Calculated properties

Formula  Symmetry  Method  Result
Sc3Ni6Ge2  Im-3m  r²SCAN  ε2^inter(3 eV) 11; ε2^inter(5 eV) 6.7
TiTaMo  C2/m  r²SCAN  ε2^inter(0.5 eV) 115; ε2^inter(0.75 eV) 78; ε2^inter(1 eV) 51; ε2^inter(1.25 eV) 37; ε2^inter(1.5 eV) 29; ε2^inter(2 eV) 23
orthorhombic CaAg5In7  Imm2, orthorhombic  r²SCAN  ε2^inter(0.5 eV) 124; ε2^inter(0.75 eV) 87; ε2^inter(1 eV) 72; ε2^inter(1.25 eV) 53; ε2^inter(1.5 eV) 42; ε2^inter(2 eV) 22
orthorhombic SnP2  Cmmm, orthorhombic  r²SCAN  ε2^inter(0.5 eV) 5.0; ε2^inter(0.75 eV) 5.5; ε2^inter(1 eV) 5.6; ε2^inter(1.25 eV) 7.9; ε2^inter(1.5 eV) 13; ε2^inter(2 eV) 17
orthorhombic PdCu2Ag  Cmmm, orthorhombic  r²SCAN  ε2^inter(0.5 eV) 8.1; ε2^inter(0.75 eV) 13; ε2^inter(1 eV) 24; ε2^inter(1.25 eV) 28; ε2^inter(1.5 eV) 23; ε2^inter(2 eV) 14
tetragonal PdPt6Sb  P4/mmm, tetragonal  r²SCAN  ε2^inter(3 eV) 15; ε2^inter(5 eV) 5.8
orthorhombic CaLaZn4  Immm, orthorhombic  r²SCAN  ε2^inter(0.5 eV) 104; ε2^inter(0.75 eV) 74; ε2^inter(1 eV) 50; ε2^inter(1.25 eV) 27; ε2^inter(1.5 eV) 16; ε2^inter(2 eV) 9.8
tetragonal La2Sb  I4/mmm, tetragonal  r2SCAN+rVV10  ε2^inter(3 eV) 10; ε2^inter(5 eV) 8.6
tetragonal Ca2La2In2N  I4_1/amd, tetragonal  r²SCAN  ε2^inter(0.5 eV) 30; ε2^inter(0.75 eV) 16; ε2^inter(1 eV) 18; ε2^inter(1.25 eV) 19; ε2^inter(1.5 eV) 26; ε2^inter(2 eV) 20
tetragonal Pd3AgAu12  P4/mmm, tetragonal  r²SCAN  ε2^inter(0.5 eV) 23; ε2^inter(0.75 eV) 13; ε2^inter(1 eV) 12; ε2^inter(1.25 eV) 15; ε2^inter(1.5 eV) 14; ε2^inter(2 eV) 12
Y4NiRh2  R-3m  r²SCAN  ε2^inter(0.5 eV) 47; ε2^inter(0.75 eV) 36; ε2^inter(1 eV) 29; ε2^inter(1.25 eV) 24; ε2^inter(1.5 eV) 20; ε2^inter(2 eV) 14
tetragonal TaW6Mo  P4/mmm, tetragonal  r²SCAN  ε2^inter(0.5 eV) 40; ε2^inter(0.75 eV) 25; ε2^inter(1 eV) 25; ε2^inter(1.25 eV) 29; ε2^inter(1.5 eV) 30; ε2^inter(2 eV) 25